Computed values

At the PBEsol on HSE06 geometries level, an O vacancy (charge +2; 5.5 Å into the amorphous InGaZn4O7 from the interface; nearest its centre are Zn at 2.2 Å, In at 2.4 Å and O at 2.5 Å) in a stack of HfO<sub>2</sub> on InGaZn<sub>4</sub>O<sub>7</sub> (both amorphous) (remark: atoms' shifts narrowly missed their lab check; one small model of the interface; includes a wider rearrangement of the stack) shows an initial-state Zn 2p binding-energy shift caused by the defect (one atom 2.9 Å from the defect's centre) of 1.30 eV, an initial-state O 1s binding-energy shift caused by the defect (one atom 3.0 Å from the defect's centre, the lower in value of 2 sorts there) of 0.17 eV, an initial-state O 1s binding-energy shift caused by the defect (one atom 3.0 Å from the defect's centre, the higher in value of 2 sorts there) of 0.41 eV, an initial-state O 1s binding-energy shift caused by the defect (one atom 3.2 Å from the defect's centre) of 0.43 eV, an initial-state O 1s binding-energy shift caused by the defect (one atom 3.3 Å from the defect's centre) of 0.97 eV and an initial-state Zn 2p binding-energy shift caused by the defect (one atom 3.4 Å from the defect's centre, the lower in value of 2 sorts there) of 0.16 eV.